Computed values

- Ge1 P4 Si1 Zn2(110) surface (space group I-4, no. 82), outermost layer ZnSiP<sub>2</sub>, subsurface ZnGeP<sub>2</sub>, from the bulk band edges: HSE ionization energy 5.85 eV
- Ag2 Hg1 S2 Se2 Si1(001) surface (space group C2, no. 5), outermost layer half a layer of Hg, subsurface Se, from the bulk band edges: r²SCAN ionization energy 5.37 eV